First-principles data

Q: What does r2SCAN give for ordered Ba0.25Sr0.75Ag (Im-3m, No. 229)?
A: The L* (CIELAB colour) is 68, the CIELAB a* (+ red, − green) is 0.00, the CIELAB b* is -14 and the CIE 1976 a,b chroma is 14.

Q: What does r2SCAN give for LaNi4Ir (Cmmm)?
A: The L* (CIELAB colour) is 83, the CIELAB a* (+ red, − green) is 0.00, the CIELAB b* is 4 and the CIE 1976 a,b chroma is 4.

Q: What does r2SCAN give for intermetallic Y5NiZn4 (P4/mmm, No. 123)?
A: The L* (CIELAB colour) is 74, the CIELAB a* (+ red, − green) is -1, the CIELAB b* is 1 and the CIE 1976 a,b chroma is 1.

Task: estimate the r2SCAN result for intermetallic Y2MgPd5Zn2 (P4/mbm, No. 127).
Answer: L* (CIELAB colour) 83, CIELAB a* (+ red, − green) 0.00, CIELAB b* 13 and CIE 1976 a,b chroma 13

Q: What does r2SCAN give for intermetallic Pt3In2Sn (Cmcm, No. 63)?
A: The L* (CIELAB colour) is 79, the CIELAB a* (+ red, − green) is 3, the CIELAB b* is 10 and the CIE 1976 a,b chroma is 10.

Q: What does r2SCAN give for Sc4PdGa3 (Pmm2)?
A: The L* (CIELAB colour) is 75, the CIELAB a* (+ red, − green) is 3, the CIELAB b* is 6 and the CIE 1976 a,b chroma is 7.

Q: What does r²SCAN+U give for Cu3GeO4 (I-42m, No. 121)?
A: The L* (CIELAB colour) is 37, the CIELAB a* (+ red, − green) is -6, the CIELAB b* is -1 and the CIE 1976 a,b chroma is 6.

Q: What does r2SCAN give for intermetallic Ta2VW3 (P4/mmm, No. 123)?
A: The L* (CIELAB colour) is 78, the CIELAB a* (+ red, − green) is 1, the CIELAB b* is 0.00 and the CIE 1976 a,b chroma is 1.

Q: What does r2SCAN give for the strontium ruthenium phosphide SrRu4P3 (P4/mmm, No. 123)?
A: The L* (CIELAB colour) is 72, the CIELAB a* (+ red, − green) is 5, the CIELAB b* is -1 and the CIE 1976 a,b chroma is 5.

Task: estimate the r2SCAN result for the calcium rhodium arsenide Ca2Rh2As (C2/c, No. 15).
Answer: L* (CIELAB colour) 76, CIELAB a* (+ red, − green) 1, CIELAB b* 5 and CIE 1976 a,b chroma 5

Task: estimate the r2SCAN result for intermetallic Hf12TiAl3 (P4/mmm, No. 123).
Answer: L* (CIELAB colour) 81, CIELAB a* (+ red, − green) 0.00, CIELAB b* 2 and CIE 1976 a,b chroma 2

Q: What does r2SCAN give for intermetallic Sc3Ag2Zn4 (C2/m, No. 12)?
A: The L* (CIELAB colour) is 77, the CIELAB a* (+ red, − green) is 4, the CIELAB b* is 3 and the CIE 1976 a,b chroma is 5.